DFT results

At the HSE06 on r2SCAN+rVV10 geometries level, a free-standing (100) film of 6 cation layers cut from monoclinic (P21/c) ZrO2 (with 1 HCl taken up on each face per 28 Å² cell) (remark: not checked against measurements; sensitive to the arrangement of H; the k-mesh can miss a band edge) shows a depth of the bulk conduction band minimum below the mean vacuum level of the two faces of 4.25 eV.
At the one-shot HSE06 on r2SCAN+rVV10 orbitals and geometries level, a free-standing (010) slab of polar orthorhombic (Pca21) HfO<sub>2</sub> with 6 cation layers (polar c direction, ε<sub>∥</sub> = +3% (biaxial), both faces bare) (remark: not checked against measurements; it may have no barrier to the lower form; only metastable; the k-mesh can miss a band edge) shows a depth of the bulk conduction band minimum below the mean vacuum level of the two faces of 2.70 eV.
At the HSE06 on r2SCAN+rVV10 geometries level, a free-standing (111) slab of polar orthorhombic (Pca21) Hf<sub>0.5</sub>Zr<sub>0.5</sub>O<sub>2</sub> with 2 cation layers (polar axis along c, alternating Hf and Zr planes, 4 H<sub>2</sub>O adsorbed per 45 Å² surface cell on each side) (remark: not checked against measurements; some molecules are loosely bound and turn easily; sensitive to the arrangement of H; the k-mesh can miss a band edge) shows an E<sub>ea</sub> relative to the bulk conduction-band edge (positively polarised face) of 0.75 eV and an electron affinity from the bulk CBM at the negative polar surface of 1.12 eV.